Simulation summary

monoclinic HfO2 (P21/c), Sr on Hf's site next to Sr on Hf's site by HSE06 (remark: the host may rearrange around Sr_Hf–Sr_Hf(-2)) -> metastable (2−/−) defect level above the top of the valence band 1.10 eV, metastable (2−/−) defect level below the bottom of the conduction band 4.59 eV, metastable (3−/2−) defect level above the top of the valence band 2.55 eV, metastable (3−/2−) defect level below the bottom of the conduction band 3.14 eV
monoclinic Ga2O3, v_Ga–S_O center by HSE06 (remark: S_O–v_Ga(+5) may not be converged; S_O–v_Ga can rearrange into a lower defect) -> metastable (4+/5+) defect level above the top of the valence band 2.04 eV, metastable (4+/5+) defect level below the bottom of the conduction band 2.15 eV
A-type La2O3, Ge_La–Ge_La center by HSE06 -> metastable (2−/−) defect level above the top of the valence band 2.68 eV, metastable (2−/−) defect level below the bottom of the conduction band 2.62 eV, metastable (3−/2−) defect level above the top of the valence band 5.25 eV, metastable (3−/2−) defect level below the bottom of the conduction band 0.06 eV
rutile (TiO2), Mg_Ti–Mg_Ti center by r2SCAN (remark: sensitive to the host's soft mode) -> metastable (2−/−) defect level above the top of the valence band -0.05 eV, metastable (3−/2−) defect level above the top of the valence band -0.17 eV
cubic MgO (#225), H_i–Na_Mg center by r2SCAN -> metastable (−/0) defect level above the top of the valence band 5.23 eV, metastable (2−/−) defect level above the top of the valence band 3.96 eV
baddeleyite (ZrO2), v_Zr–Ge_Zr center by HSE06 (remark: Ge_Zr–v_Zr(-4) may not be converged) -> metastable (4−/3−) defect level above the top of the valence band 2.05 eV, metastable (4−/3−) defect level below the bottom of the conduction band 3.16 eV, metastable (5−/4−) defect level above the top of the valence band 4.36 eV, metastable (5−/4−) defect level below the bottom of the conduction band 0.85 eV
HfZrO4 (Pc), Al on Hf's site next to W on Hf's site, an ordered alloy by r2SCAN -> metastable (3−/2−) defect level above the top of the valence band 4.26 eV
alpha-Al2O3, Zr_Al–Zn_Al center by HSE06 (remark: Zn_Al–Zr_Al(-3) has rearranged away from the named sites; some electrons of Zn_Al–Zr_Al(-3) may be the host's own) -> metastable (3−/2−) defect level above the top of the valence band 7.78 eV, metastable (3−/2−) defect level below the bottom of the conduction band 0.33 eV
β-Si3N4, O_i–B_Si center by r2SCAN (remark: the host may rearrange around B_Si–O_i(-3); B_Si–O_i can rearrange into a lower defect) -> metastable (3−/2−) defect level above the top of the valence band 1.70 eV
4H-SiC (#186), N_i–Si_C center by HSE06 (remark: Si_C–N_i can rearrange into a lower defect) -> metastable (+/2+) defect level above the top of the valence band 0.91 eV, metastable (+/2+) defect level below the bottom of the conduction band 2.23 eV
wurtzite GaN (#186), Ga_i–Sc_Ga center by HSE06 (remark: Sc_Ga–Ga_i(+1) has rearranged away from the named sites) -> metastable (+/2+) defect level above the top of the valence band 2.38 eV, metastable (+/2+) defect level below the bottom of the conduction band 0.82 eV
alpha-quartz SiO2 (#154), Na_i–Zr_Si center by HSE06 (remark: the host may rearrange around Zr_Si–Na_i(-1)) -> metastable (−/0) defect level above the top of the valence band 6.15 eV, metastable (−/0) defect level below the bottom of the conduction band 1.64 eV
HfSiO4 (I41/amd), O vacancy by HSE06 -> metastable (2−/−) defect level above the top of the valence band 6.29 eV, metastable (2−/−) defect level below the bottom of the conduction band 0.95 eV
sinoite (Si2N2O), point defect O_N by r2SCAN (remark: some electrons of O_N(-3) may be the host's own) -> metastable (3−/2−) defect level above the top of the valence band 5.34 eV
bixbyite In2O3, Mo_In–C_O center by r2SCAN (remark: C_O–Mo_In(+6) has rearranged away from the named sites; C_O–Mo_In(+6) may not be converged; the host may rearrange around C_O–Mo_In(+6); a level of C_O–Mo_In may be missing) -> metastable (6+/7+) defect level above the top of the valence band -0.23 eV, metastable (5+/6+) defect level above the top of the valence band 0.71 eV
zinc-blende InP (F-43m), Si on In's site next to interstitial H by r2SCAN -> metastable (+/2+) defect level above the top of the valence band 0.83 eV, metastable (0/+) defect level above the top of the valence band 0.14 eV
wurtzite AlN (P63mc), Ge on Al's site next to interstitial N by HSE06 -> metastable (−/0) defect level above the top of the valence band 4.85 eV, metastable (−/0) defect level below the bottom of the conduction band 0.75 eV, metastable (2−/−) defect level above the top of the valence band 4.21 eV, metastable (2−/−) defect level below the bottom of the conduction band 1.39 eV